DFT results

When AlMe2(OiPr) adsorbed on amorphous InGaZnO4 with 6.9 OH per nm² (coverage 0.86 × 10¹⁴ cm⁻², molecular state) is calculated with rev-vdW-DF2//r²SCAN+rVV10 (remark: not checked against measurements; one small patch, and a learned potential made the glass; counts from the monomer, though the vapour can be largely dimers; the surface is metastable, as it has a lower form; a bond of the surface opens), the adsorption energy (negative if bound) is -2.62 eV.
We ran RPBE-D3//r²SCAN+rVV10 on atomic F adsorbed on fluorinated anatase TiO2(101), with 5.2 terminal F and 5.2 bridging F per nm² (adsorbate loading of 0.86 per nm²) (remark: not checked against measurements) and found that its adsorption energy (negative if bound) is -0.44 eV and its binding energy relative to ½ F2 (negative = more stable than ½ F2) is 0.54 eV.
We ran rev-vdW-DF2//r²SCAN+rVV10 on CH4 on low-cristobalite SiO2(101) with OSiMe3 and OH densities of 2.4 and 2.4 per nm², respectively (coverage 0.61 × 10¹⁴ cm⁻², molecular state) (remark: not checked against measurements; one of several forms of this termination) and found that its adsorption energy (negative if bound) is -0.19 eV.
When Cl* on clean Pd(111) (adsorbate loading of 0.95 per nm²) is calculated with vdW-DF2 (remark: the same calculation in r2SCAN+rVV10 missed its lab check), the adsorption energy (negative if bound) is -2.74 eV and the binding energy relative to ½ Cl2 (negative = more stable than ½ Cl2) is -1.60 eV.
When NEt3 adsorbed on diamond(100)-(2×1), with one H on each dimer atom (coverage 0.99 × 10¹⁴ cm⁻², molecular state) is calculated with ωB97M-V//r²SCAN+rVV10 (remark: not checked against measurements), the adsorption energy (negative if bound) is -0.60 eV.
We ran rev-vdW-DF2 on CpH adsorbed on Si-terminated Mo3Si(110) (remark: this method missed its lab check) and found that its adsorption energy E_ads (negative = bound) is -1.32 eV and its ΔE_form (ref. CH4(g) and H2(g)) is 4.68 eV.
When (2,4-dimethylpentadienyl)(ethylcyclopentadienyl)ruthenium adsorbed on Si(100)-(2×1), with one H on each dimer atom (coverage 0.85 × 10¹⁴ cm⁻², molecular state) is calculated with RPBE-D3//r²SCAN+rVV10 (remark: not checked against measurements), the adsorption energy (negative if bound) is -0.62 eV.
We ran r²SCAN+rVV10//rev-vdW-DF2 on CO2 on O-precovered Ru(0001) (5.9 O/nm²) (simulation cell of 1.02 nm² in the surface plane) (remark: the same calculation in rev-vdW-DF2 missed its lab check on clean surfaces) and found that its adsorption energy E_ads (negative = bound) is -0.49 eV.
We ran ωB97M-V//r²SCAN+rVV10 on amorphous Si3N4 with 4.3 F and 4.3 NH per nm², with adsorbed SiH4 (coverage 0.86 × 10¹⁴ cm⁻², molecular state) (remark: not checked against measurements; one small patch, and a learned potential made the glass; the surface is metastable, as it has a lower form) and found that its adsorption energy (negative if bound) is -0.33 eV.
When trisilylamine adsorbed on fluorinated α-Al2O3(0001), with 15.3 bridging F per nm² (coverage 0.73 per nm², intact) is calculated with rev-vdW-DF2//r²SCAN+rVV10 (remark: not checked against measurements), the adsorption energy (negative if bound) is -0.36 eV.
We ran ωB97M-V//r²SCAN+rVV10 on PCl3 adsorbed on bare monoclinic ZrO2(-111) (coverage 0.75 per nm², intact) (remark: not checked against measurements; at best metastable, as a reacted form is lower in r2SCAN+rVV10) and found that its adsorption energy (negative if bound) is -1.06 eV.
We ran HSE06-D3//r²SCAN+rVV10 on atomic H adsorbed on a free monolayer of h-BN (adsorbate loading of 0.74 per nm²) (remark: not checked against measurements) and found that its adsorption energy (negative if bound) is -0.03 eV and its binding energy relative to ½ H2 (negative = more stable than ½ H2) is 2.24 eV.
When MeCHO adsorbed on amorphous HfO2 with 6.7 OH per nm² (coverage 0.84 × 10¹⁴ cm⁻², molecular state) is calculated with ωB97M-V//r²SCAN+rVV10 (remark: not checked against measurements; one small patch, and a learned potential made the glass; a bond of the surface opens), the adsorption energy (negative if bound) is -1.16 eV.
When an enolic acetylacetone molecule adsorbed on a clean GaN(10-10) slab (coverage 1.01 × 10¹⁴ cm⁻², molecular state) is calculated with HSE06-D3//r²SCAN+rVV10 (remark: not checked against measurements; at best metastable, as a reacted form is lower in r2SCAN+rVV10), the adsorption energy (negative if bound) is -2.69 eV.
When TaI3 on Si-terminated TaSi2(10-12) is calculated with RPBE//rev-vdW-DF2 (remark: the same calculation in rev-vdW-DF2 missed its lab check; the surface itself rearranges), the adsorption energy E_ads (negative = bound) is -3.50 eV and the energy of formation from Ta(s), HI(g) and H2(g) is -3.50 eV.
When MeOH adsorbed on bare RuO2(110) (coverage 0.85 per nm², intact) is calculated with r²SCAN+rVV10 (remark: this method missed its lab check; the slab's magnetism is unchecked; the slab's magnetism is probably much exaggerated), the adsorption energy (negative if bound) is -1.70 eV.
When SiMe3(NEt2) adsorbed on bare TiN(100) (coverage 0.86 × 10¹⁴ cm⁻², molecular state) is calculated with vdW-DF2 (remark: the same calculation in r2SCAN+rVV10 missed its lab check), the adsorption energy (negative if bound) is -0.65 eV.
We ran RPBE//rev-vdW-DF2 on SiH3Cl adsorbed on Si-terminated ZrSi2(021) (axes c < a < b) (remark: the same calculation in rev-vdW-DF2 missed its lab check) and found that its adsorption energy E_ads (negative = bound) is 0.05 eV and its E_form (ref. SiH4(g), HCl(g), H2(g)) is -0.63 eV.
We ran optB88-vdW//rev-vdW-DF2 on N2 adsorbed on Ir(111) (remark: the same calculation in rev-vdW-DF2 missed its lab check) and found that its adsorption energy E_ads (negative = bound) is -0.60 eV and its ΔE_form (ref. NH3(g) and H2(g)) is 0.95 eV.
We ran r²SCAN+rVV10 on SiMe3(OMe) adsorbed on 4H-SiC(0001), with one OH on each top Si atom (coverage 1.02 × 10¹⁴ cm⁻², molecular state) (remark: not checked against measurements; an idealized termination) and found that its adsorption energy (negative if bound) is -0.55 eV.
When CH3CH2CH2CH3 adsorbed on Al-terminated θ-CuAl2(001) is calculated with optB88-vdW//rev-vdW-DF2 (remark: the same calculation in rev-vdW-DF2 missed its lab check), the adsorption energy E_ads (negative = bound) is -0.44 eV and the ΔE_form (ref. CH4(g) and H2(g)) is 1.52 eV.
When CH4 adsorbed on Si0.5Ge0.5(100)-(2×1), with one H on each dimer atom (coverage 0.82 per nm², intact) is calculated with RPA@PBEsol//r²SCAN+rVV10 (remark: not checked against measurements; one random arrangement of the alloy), the adsorption energy (negative if bound) is -0.11 eV.
We ran RPBE//rev-vdW-DF2 on BH3 adsorbed on Rh(111) (remark: the same calculation in rev-vdW-DF2 missed its lab check) and found that its adsorption energy E_ads (negative = bound) is -2.04 eV.
We ran r²SCAN+rVV10 on adsorbed acetic acid on the bare (110) surface of molybdenum (coverage 0.89 × 10¹⁴ cm⁻², molecular state) (remark: this method missed its lab check) and found that its adsorption energy (negative if bound) is -1.94 eV.